At the r2SCAN meta-GGA level, Zr3ZnS (space group Cmcm) shows a formation energy per atom of -0.88 eV per atom.
According to r2SCAN meta-GGA, GaGe3Ni2 (space group #160) has a formation energy per atom of -0.20 eV per atom.
At the r2SCAN meta-GGA level, Ba2C6CaN6O6 (space group #148) shows a formation energy per atom of -1.38 eV per atom.
At the r²SCAN+rVV10 level, Cr2VO8 (space group C2/m) shows a formation energy per atom of -1.97 eV per atom.